Compound; System; Theory; Remark; Result
C replacing O near the interface of an amorphous Al2O3 layer on amorphous InGaZnO4; in the amorphous InGaZnO4, 3.5 Å away from interface 2; HSE06; "one site in one model; one charge is only metastable; the glass itself may hold the carrier; a nearby site is lower; a lower state of another sort isn't counted; includes a wider rearrangement of the stack; an unsure charge correction; this method missed its lab check"; transition level above valence band of amorphous InGaZnO4 (+6/+4) 2.64 eV
m-zirconium dioxide; Li dopant on a Zr site (Li_Zr), charge -2, spin 1/2, about C1 symmetry, nucleus: Zr with 7 O at 2.05 to 2.25 Å, 2.23 Å from the atom with the most spin; DD-PBE0 on HSE06 geometries; "this charge is never the stable one; the isotropic part is numerically unsure by about 3 MHz; the isotropic part lacks core polarization"; isotropic ⁹¹Zr hyperfine coupling a 10.8 MHz
the gas-phase protolysis Rh(EtCp)(cod) + HI → Rh(cod)I + EtCpH; EtCpH: 1-ethylcyclopentadiene, cod: 1,5-cyclooctadiene; ωB97X-D3(BJ); -; "Rh-C distance (reacting bond in the first reactant) 2.21 Å; Rh-C Mayer bond order (reacting bond in the first reactant) 1.80; Hirshfeld charge on the Rh in the first reactant 0.35 e; H-I distance (reacting bond in the second reactant) 1.61 Å; H-I Mayer bond order (reacting bond in the second reactant) 0.99"
oxidative addition reaction RhH(CO)3 + HF → RhH2F(CO)3 in the gas phase; -; PBE0-D3(BJ)//ωB97X-D3(BJ); the same calculation in ωB97M-V missed its lab check on transition metals' reaction enthalpies; reaction enthalpy at 298 K 63.5 kJ/mol